1. amorphous MoO3 with 4.1 OH per nm² (a model of molybdenum's native oxide), (1-ethyl-1,4-cyclohexadiene)(ethylbenzene)ruthenium adsorbed, 1.46 nm² cell: r²SCAN+rVV10 (remark: not checked against measurements; one patch of a glass that a learned potential made) molecular ΔE_ads (negative for binding) -2.33 eV
2. (0001)-oriented Ru with a (2×2) superstructure of hcp-bound O (one O per four surface Ru atoms), reaction Ru(EtCp)2 → C14H17Ru* + H* (by C-H scission, with the H going to the surface's O; Ru(EtCp)2 = bis(ethylcyclopentadienyl)ruthenium) at a full inhibitor layer of butanethiol (bound by BuSH → C4H9S* + ½ H2; 5.7 per nm²), 10 Pa gas pressure, 1.76 nm² cell: transition-state theory on r²SCAN+rVV10 (remark: not checked against measurements; from a constrained structure, not a true saddle; the inhibitors move aside, over an unknown barrier; with estimated vibrations) Arrhenius activation energy at 250 °C, relative to the adsorbed state 4.73 eV, log10(A / s⁻¹) for the reaction from the adsorbed state at 250 °C 13.5, log10(k/s⁻¹) from the adsorbed state at 250 °C -32.1, log10 γ (γ = reaction probability per collision) at 250 °C -46.2
3. a-Si3N4 slab terminated by NH2 (4.3 nm⁻²) and NH (4.3 nm⁻²), reaction N-H* + Ir(acac)3 → N-Ir(acac)2* + Hacac (Ir(acac)3 = tris(acetylacetonato)iridium), supercell area of 2.33 nm²: r²SCAN+rVV10 (remark: not checked against measurements; its edge-sharing tetrahedra may be unusually reactive; one patch of a glass that a learned potential made; the slab has a lower form) adsorbed-product state energy with respect to the isolated reactants -0.24 eV, ΔE, separated reactants → separated products 1.17 eV, energy of desorption of the volatile product 1.41 eV
4. bare W(110), dimethylbis(methylcyclopentadienyl)hafnium adsorbed on a full inhibitor layer of (dimethylamino)trimethylsilane (bound by SiMe3(NMe2) → SiC5H14N* + ½ H2; 2.0 per nm²), less one molecule per cell,, 1.48 nm² cell, gas at 10 Pa: transition-state theory on optB88-vdW//r²SCAN+rVV10 (remark: not checked against measurements; with estimated vibrations) common logarithm of the fraction of sites occupied by the intact molecule at equilibrium at 250 °C, disregarding reactions -0.3
5. TiN(100) (clean surface), reaction Ru(tmm)(CO)3 → Ru(tmm)(CO)2* + CO* (Ru(tmm)(CO)3 = tricarbonyl(trimethylenemethane)ruthenium) at a full inhibitor layer of dichlorodimethylsilane (bound by SiMe2Cl2 → SiC2H6Cl* + Cl*; 1.7 per nm²), less one molecule per cell,, supercell area of 1.78 nm²: optB88-vdW//r²SCAN+rVV10 (remark: not checked against measurements) adsorbed-product state energy with respect to the isolated reactants -0.27 eV
6. bare Co(0001) surface, reaction [C4H7O]* + MoO2Cl2 → Cl* + [C4H7O]MoO2Cl* at a full inhibitor layer of butanal (bound by butanal → C4H7O* + ½ H2; 6.1 per nm²), less one molecule per cell,, supercell area of 1.47 nm²: optB88-vdW//r²SCAN+rVV10 (remark: not checked against measurements; the reference layer relaxed to a lower form) adsorbed-product state energy with respect to the isolated reactants -1.28 eV
7. amorphous Ta2O5 with 4.7 OH per nm², (1,3-cyclohexadiene)(p-cymene)ruthenium adsorbed, 1.27 nm² cell, gas at 10 Pa: transition-state theory on r²SCAN+rVV10 (remark: not checked against measurements; one patch of a glass that a learned potential made; the slab has a lower form) common logarithm of the fraction of sites occupied by the intact molecule at equilibrium at 250 °C, disregarding reactions -1.7
8. OH-terminated amorphous HfO2 (6.7 OH nm⁻²), reaction O-H* + HfCl4 → O-HfCl3* + HCl at a full inhibitor layer of butyltrihydroxysilane (bound by Si(nBu)(OH)3 + OH* → SiC4H11O3* + H2O; 4.2 per nm²), less one molecule per cell,, 10 Pa gas pressure, 1.19 nm² cell: transition-state theory on optB88-vdW//r²SCAN+rVV10 (remark: not checked against measurements; from a constrained structure, not a true saddle; one patch of a glass that a learned potential made; the reference layer relaxed to a lower form; with estimated vibrations) Arrhenius activation energy at 250 °C, relative to the adsorbed state 1.33 eV, log10(k/s⁻¹) from the adsorbed state at 250 °C -0.6, log10 γ (γ = reaction probability per collision) at 250 °C -2.2
9. amorphous SiO2 with 4.1 OH per nm², (1-ethyl-1,4-cyclohexadiene)(ethylbenzene)ruthenium adsorbed on a full inhibitor layer of trimethoxy(propyl)silane (bound by Si(nPr)(OMe)3 + H* → SiC5H13O2* + CH4O; 2.8 per nm²), 1.45 nm² cell, gas at 10 Pa: transition-state theory on r²SCAN+rVV10 (remark: not checked against measurements; one patch of a glass that a learned potential made; the slab has a lower form; with estimated vibrations) common logarithm of the fraction of sites occupied by the intact molecule at equilibrium at 250 °C, disregarding reactions -9.2
10. bare Mo(110) surface, reaction MoF6 → MoF4* + F* + F* at a full inhibitor layer of acetic acid (bound by AcOH → C2H3O* + O* + ½ H2; 3.9 per nm²), 10 Pa gas pressure, 1.54 nm² cell: transition-state theory on optB88-vdW//r²SCAN+rVV10 (remark: not checked against measurements; the adsorbed precursor is ionized, so this holds only at about one per cell; the product can fall back, so it assumes a further step that takes 1 s; with estimated vibrations) log10 of the net turnover frequency in s⁻¹ at 250 °C, neglecting competing reactions 3.5, log10 of the net turnover frequency in s⁻¹ at 400 °C, neglecting competing reactions 0.0, log10 of the net turnover frequency in s⁻¹ at 550 °C, neglecting competing reactions -2.2
11. H-passivated Si(110) with a single H bonded to every outermost Si atom, reaction Si-H* + Hf(MeCp)2Me(OMe) → Si-Hf(MeCp)2(OMe)* + CH4 (Hf(MeCp)2Me(OMe) = methoxo(methyl)bis(methylcyclopentadienyl)hafnium), supercell area of 1.25 nm²: HSE06-D3(BJ)//r²SCAN+rVV10 (remark: r2SCAN+rVV10 missed its lab check on barriers) barrier height measured from the adsorbed state 1.43 eV, E_TS relative to the separated reactants 0.71 eV
12. disordered RuO2 layer on Ru(0001), with 3.8 OH per nm² (a model of ruthenium's native oxide), tricarbonyl(1,3-cyclohexadiene)ruthenium adsorbed, 1.57 nm² cell, gas at 10 Pa: transition-state theory on rev-vdW-DF2//r²SCAN+rVV10 (remark: not checked against measurements; a lower, reacted state exists; its electronic state is in doubt; one patch of a glass that a learned potential made) common logarithm of the fraction of sites occupied by the intact molecule at equilibrium at 250 °C, disregarding reactions -7.1